compound, space group, system, method, remark, result
tetragonal Pt2MgGa intermetallic, "P4/mmm, tetragonal", constrained to the Pt2AgGa lattice, DFT-PBEsol, doubtful, mean Fermi velocity 8.788 10⁵ m/s
orthorhombic nickel germanide (NiGe), "Pmmn, orthorhombic", -, DFT (r2SCAN), -, density 8.426 g/cm³; mean distance to the nearest neighbour 2.452 Å; lattice constant a 2.810 Å; lattice constant b 4.562 Å; lattice constant c 4.039 Å; mean distance from the Ge site to its 12 nearest neighbours 2.659 Å